## protonolysis reaction SiH<sub>2</sub>I<sub>2</sub>(g) + PH<sub>3</sub>(g) → PH<sub>2</sub>SiHI<sub>2</sub>(g) + H<sub>2</sub>(g)
transition-state theory with Eckart tunneling on r²SCAN-D4//ωB97X-D3(BJ) results
remark: the same calculation in ωB97M-V missed its lab check on rates
log10(k<sub>∞</sub>/cm³ molecule⁻¹ s⁻¹) at 100 °C: -40.0
log10(k<sub>∞</sub>/cm³ molecule⁻¹ s⁻¹) at 200 °C: -34.7
log10(k<sub>∞</sub>/cm³ molecule⁻¹ s⁻¹) at 300 °C: -31.0
log10(k<sub>∞</sub>/cm³ molecule⁻¹ s⁻¹) at 400 °C: -28.4

## monoclinic HfO<sub>2</sub>, vacancy–hydrogen complex (V<sub>O</sub>–H<sub>i</sub>), on the O site with 3 Hf neighbours at a mean 2.08 Å, net spin 0 μB at charge +3 and 1 μB at charge +2
r2SCAN results
remark: one charge is never the lowest (negative U); the pair isn't bound at some charges; the host also self-traps holes; such values missed their lab check
PL band width W(0 K) for hole capture by the +2 state: 0.50 eV